First-principles data

crystal	space group	theory	result
KPtO6I	P312	LDA	C13 32.62 GPa; C33 47.82 GPa; C44 22.50 GPa; VRH Poisson's ratio 0.300; longitudinal sound speed in the polycrystalline material 4.279 km s⁻¹; transverse sound velocity vt of the polycrystalline aggregate 2.287 km s⁻¹
InAl3P2Sb2	P-4m2	LDA	C13 50.18 GPa; C33 95.74 GPa; C44 43.67 GPa; VRH Poisson's ratio 0.278; empirically estimated Vickers hardness 5.172 GPa; longitudinal sound speed in the polycrystalline material 5.227 km s⁻¹
Ga2SiTe	I-42d	PBEsol	C13 40.25 GPa; C33 88.97 GPa; C44 40.55 GPa; VRH Poisson's ratio 0.258; longitudinal sound speed in the polycrystalline material 4.540 km s⁻¹; transverse sound velocity vt of the polycrystalline aggregate 2.594 km s⁻¹
KLaIn2Br6	R3	HSE06	C13 7.96 GPa; C33 11.03 GPa; C44 4.26 GPa; VRH Poisson's ratio 0.367; longitudinal sound speed in the polycrystalline material 2.050 km s⁻¹; transverse sound velocity vt of the polycrystalline aggregate 0.939 km s⁻¹
WAlC2	P3m1	PBEsol	C13 147.0 GPa; C33 270.8 GPa; C44 53.67 GPa; free-carrier plasma energy averaged over all directions 3.478 eV; in-plane Drude plasma frequency 3.353 eV; Drude plasma frequency for light polarized along c 3.715 eV
ScAuO2	R-3m	vdW-DF2	C13 84.94 GPa; C33 303.7 GPa; C44 20.84 GPa; VRH Poisson's ratio 0.342; longitudinal sound speed in the polycrystalline material 4.921 km s⁻¹; transverse sound velocity vt of the polycrystalline aggregate 2.410 km s⁻¹
Ag2CuVTe4	P-42m	PBEsol	C13 15.60 GPa; C33 47.97 GPa; C44 11.05 GPa; VRH Poisson's ratio 0.299; longitudinal sound speed in the polycrystalline material 2.579 km s⁻¹; transverse sound velocity vt of the polycrystalline aggregate 1.380 km s⁻¹
Na2BaSrP2	P-4m2	N12	C13 16.59 GPa; C33 63.23 GPa; C44 9.42 GPa; VRH Poisson's ratio 0.307; longitudinal sound speed in the polycrystalline material 4.068 km s⁻¹; transverse sound velocity vt of the polycrystalline aggregate 2.147 km s⁻¹
Hf2ZrRh	P4/mmm	HSE06	C13 90.17 GPa; C33 179.9 GPa; C44 72.66 GPa; VRH Poisson's ratio 0.306; longitudinal sound speed in the polycrystalline material 4.248 km s⁻¹; transverse sound velocity vt of the polycrystalline aggregate 2.244 km s⁻¹
MoNi2	P6/mmm	r2SCAN	C13 131.6 GPa; C33 520.4 GPa; C44 63.85 GPa; VRH Poisson's ratio 0.329; longitudinal sound speed in the polycrystalline material 6.280 km s⁻¹; transverse sound velocity vt of the polycrystalline aggregate 3.172 km s⁻¹
YGe2NbO8	I-4m2	PBEsol	C13 128.5 GPa; C33 437.0 GPa; C44 75.47 GPa; VRH Poisson's ratio 0.317; longitudinal sound speed in the polycrystalline material 7.508 km s⁻¹; transverse sound velocity vt of the polycrystalline aggregate 3.888 km s⁻¹
Mg2CdZnO4	R3m	PBEsol	C13 98.75 GPa; C33 300.8 GPa; C44 68.22 GPa; VRH Poisson's ratio 0.292; longitudinal sound speed in the polycrystalline material 6.712 km s⁻¹; transverse sound velocity vt of the polycrystalline aggregate 3.638 km s⁻¹
NaLi2PBr6	R-3	PBEsol	C13 6.66 GPa; C33 17.29 GPa; C44 5.98 GPa; VRH Poisson's ratio 0.247; longitudinal sound speed in the polycrystalline material 2.789 km s⁻¹; transverse sound velocity vt of the polycrystalline aggregate 1.617 km s⁻¹
NbRuSi	P-6m2	rev-vdW-DF2	C13 110.6 GPa; C33 371.9 GPa; C44 71.13 GPa; VRH Poisson's ratio 0.331; longitudinal sound speed in the polycrystalline material 6.441 km s⁻¹; transverse sound velocity vt of the polycrystalline aggregate 3.236 km s⁻¹
MgHfPd2	P4/mmm	PBEsol	C13 86.39 GPa; C33 134.3 GPa; C44 50.12 GPa; free-carrier plasma energy averaged over all directions 5.832 eV; in-plane Drude plasma frequency 5.697 eV; Drude plasma frequency for light polarized along c 6.094 eV
TeSO6	R-3	LDA	C13 109.8 GPa; C33 390.9 GPa; C44 226.8 GPa; VRH Poisson's ratio 0.128; longitudinal sound speed in the polycrystalline material 7.827 km s⁻¹; transverse sound velocity vt of the polycrystalline aggregate 5.113 km s⁻¹
MoIr2Cu	I4/mmm	PBEsol	C13 255.0 GPa; C33 448.9 GPa; C44 151.5 GPa; free-carrier plasma energy averaged over all directions 5.433 eV; in-plane Drude plasma frequency 5.159 eV; Drude plasma frequency for light polarized along c 5.942 eV
TiPdAu	I4mm	HSE06	C13 135.0 GPa; C33 284.5 GPa; C44 77.26 GPa; VRH Poisson's ratio 0.349
Sc2S2Se	R-3m	rVV10	C13 15.47 GPa; C33 49.43 GPa; C44 8.76 GPa; VRH Poisson's ratio 0.284
Cd2Zn3SeTe4	R3m	PBEsol	C13 30.72 GPa; C33 86.57 GPa; C44 16.77 GPa; VRH Poisson's ratio 0.322; longitudinal sound speed in the polycrystalline material 3.592 km s⁻¹; transverse sound velocity vt of the polycrystalline aggregate 1.843 km s⁻¹
Cd4Zn2S3Se3	P3m1	r2SCAN	C13 41.67 GPa; C33 107.7 GPa; C44 15.65 GPa; VRH Poisson's ratio 0.356; longitudinal sound speed in the polycrystalline material 4.072 km s⁻¹; transverse sound velocity vt of the polycrystalline aggregate 1.927 km s⁻¹
NiIr2	P-3m1	PBEsol	C13 175.5 GPa; C33 594.8 GPa; C44 157.8 GPa; VRH Poisson's ratio 0.270; longitudinal sound speed in the polycrystalline material 5.527 km s⁻¹; transverse sound velocity vt of the polycrystalline aggregate 3.103 km s⁻¹
Y6ZnGeN8	P-42m	PBEsol	C13 109.9 GPa; C33 135.7 GPa; C44 39.48 GPa; VRH Poisson's ratio 0.390; longitudinal sound speed in the polycrystalline material 5.599 km s⁻¹; transverse sound velocity vt of the polycrystalline aggregate 2.378 km s⁻¹
B2NP	P3m1	GFN1-xTB (tight binding)	C13 80.04 GPa; C33 621.4 GPa; C44 149.1 GPa; VRH Poisson's ratio 0.184; empirically estimated Vickers hardness 26.31 GPa; longitudinal sound speed in the polycrystalline material 12.08 km s⁻¹